Calculated properties

compound	system	theory	on-site IFC along the stiffest principal axis (rest of the lattice fixed) [eV/Å²]	on-site force constant along the intermediate principal axis (all other atoms fixed) [eV/Å²]	on-site force constant along the softest direction (all other atoms fixed) [eV/Å²]
wurtzite gallium nitride	complex of aluminum on the gallium site and a gallium monovacancy (Al_Ga–V_Ga), charge -2, C1 symmetry, atom: the defect's Al, with 4 N as neighbours	DFT (r2SCAN)	27.0	20.2	18.2
alpha-aluminum oxide	complex of nitrogen on the oxygen site and silicon on the aluminum site (N_O–Si_Al), charge +1, C1 symmetry, atom: the defect's N, with 1 Si and 3 Al as neighbours	DFT (r2SCAN)	27.6	18.3	10.6